transition-state theory on HSE06-D3(BJ)//r²SCAN+rVV10 with a ωB97M-V cluster correction run on Si(100)-2×1 fully terminated by H–Si–Si–H dimers, reaction Si-H* + SiHCl3 → Si-Cl* + SiH2Cl2 (ligand's swap with surface hydrogen), in-plane supercell area of 1.18 nm² (remark: not checked against measurements) finished: log10 reaction rate (s⁻¹ per free site, from the gas, 1 Torr, 100 °C) = -17.1, log10 reaction rate (s⁻¹ per free site, from the gas, 1 Torr, 200 °C) = -13.1, log10 reaction rate (s⁻¹ per free site, from the gas, 1 Torr, 300 °C) = -10.5, log10 reaction rate (s⁻¹ per free site, from the gas, 1 Torr, 400 °C) = -8.7, log10 of the rate constant (s⁻¹) for reaction from the adsorbed state at 100 °C = -10.8, log10 of the rate constant (s⁻¹) for reaction from the adsorbed state at 200 °C = -5.8